DFT results

cubic Y3Zr (Pm-3m); hybrid DFT (HSE06); volume 30.0 Å³/atom
orthorhombic Sc3NiCu2 (Cmmm), -1.5% biaxial strain in the (001) plane; DFT-PBEsol; volume 15.9 Å³/atom
trigonal Pb3SeTe2 (P-3m1); DFT (r2SCAN); volume 33.0 Å³/atom
cubic Cs2LiIrO6 (Fm-3m); hybrid DFT (HSE06); volume 15.6 Å³/atom